First-principles data

Within r2SCAN, yttrium monosilicide (Cmcm) is found to have a states at the Fermi level per eV per atom of its element (Y 4d) of 0.81 and a states at the Fermi level per eV per atom of its element (Si 3p) of 0.21.